Calculated properties

alpha-quartz SiO2, K(i)–Al(Si) pair, charge state 0, C1 symmetry by HSE06 at r2SCAN's lattice => mean Al–O distance (defect Al to 3 O neighbours) 1.723 Å